{"compound": "La6Zn4AlSi", "space_group": "I4/mmm", "method": "SevenNet-l3i5 (machine-learned potential)", "atomic volume [A^3/atom]": 26.5}
{"compound": "Ir2PtNi", "space_group": "Pmmm", "method": "SG4", "atomic volume [A^3/atom]": 13.5}
{"compound": "ordered In0.5Al0.5Sb", "space_group": "P-4m2", "system": "(001) in-plane biaxial strain of +0.8%", "method": "MS0", "atomic volume [A^3/atom]": 32.5}
{"compound": "Bi4As2Se3", "space_group": "P-3m1", "method": "rVV10", "atomic volume [A^3/atom]": 29.3}
{"compound": "LiAgMgSiSe3Te", "space_group": "P1", "method": "HSE06", "atomic volume [A^3/atom]": 25.8}
{"compound": "LiSr2PO", "space_group": "P4/mmm", "method": "HSE06", "atomic volume [A^3/atom]": 20.4}
{"compound": "Fe2CoIr6", "space_group": "P-31m", "system": "(0001) in-plane biaxial strain of +1.5%", "method": "r²SCAN", "atomic volume [A^3/atom]": 13.8}
{"compound": "BaMnGa2Ge", "space_group": "P4/mmm", "system": "+2.4% biaxial strain in the (100) plane", "method": "MACE-MPA-0 (machine-learned potential)", "atomic volume [A^3/atom]": 23.4}